Computed values

1. AlMo₃ [Pm3̄n, no. 223], native Mo interstitial, lowest-energy non-dumbbell interstitial found, in an open site: RPBE + dilute-defect thermodynamics (remark: not checked against measurements) E_f^eff (300 °C, stoichiometric) 7.11 eV, apparent defect formation energy at 300 °C, 0.2 at.% excess Al 7.42 eV, apparent defect formation energy at 300 °C, 0.2 at.% excess Mo 6.80 eV